Within r²SCAN, cubic Gd3TlO (Pm-3m, No. 221) is found to have a density of 10.17 g/cm^3, a formation energy ΔE_cp relative to the most competing phases of 15 meV atom⁻¹, a cohesive energy (E_coh) of 4.86 eV per atom and a total density of states (TDOS) at E_F of 0.41 per eV per atom. Within r²SCAN, rhombohedral ZnAlAsS (R3m, No. 160) is found to have a density of 3.83 g/cm^3, a cohesive energy (E_coh) of 3.32 eV per atom and a total density of states (TDOS) at E_F of 0.062 per eV per atom. Within r²SCAN, SrCuF4 (I4/mcm) is found to have a density of 4.45 g/cm^3, a formation energy ΔE_cp relative to the most competing phases of -11 meV atom⁻¹ and a cohesive energy (E_coh) of 4.59 eV per atom. rhombohedral ScNi6Ge4 (R-3m, No. 166) was studied in r²SCAN, where its density equals 8.16 g/cm^3, its formation energy ΔE_cp relative to the most competing phases equals 83 meV atom⁻¹, its cohesive energy (E_coh) equals 4.66 eV per atom and its total density of states (TDOS) at E_F equals 0.74 per eV per atom. Within r²SCAN+rVV10, YAsTe (Pnma) is found to have a density of 6.41 g/cm^3, a formation energy ΔE_cp relative to the most competing phases of -44 meV atom⁻¹ and a cohesive energy (E_coh) of 4.68 eV per atom. Within r²SCAN, KDyTe2 (R-3m) is found to have a density of 5.34 g/cm^3 and a formation energy ΔE_cp relative to the most competing phases of -151 meV atom⁻¹. Within r²SCAN+rVV10, monoclinic Na15Ba12MoAs16 (Cm, No. 8) is found to have a density of 4.47 g/cm^3, a formation energy ΔE_cp relative to the most competing phases of 46 meV atom⁻¹, a cohesive energy (E_coh) of 3.17 eV per atom and a total density of states (TDOS) at E_F of 0.09 per eV per atom. Within r²SCAN+rVV10, orthorhombic Pt3SnBi2 (Cmcm, No. 63) is found to have a density of 14.22 g/cm^3, a formation energy ΔE_cp relative to the most competing phases of 15 meV atom⁻¹, a cohesive energy (E_coh) of 4.86 eV per atom and a total density of states (TDOS) at E_F of 0.41 per eV per atom.